Mg/W co-doped tetragonal Hf0.5Zr0.5O2 (P42/nmc) with 3.12% Mg and 3.12% W on the cation sites, stress-free, one quasi-random Hf15Zr15MgWO64 cell by r2SCAN+rVV10 => effective coordination number of W 4.3, d_mean(W), bond length 1.836 angstrom, effective coordination number of O 3.2, d_mean(O), bond length 2.121 angstrom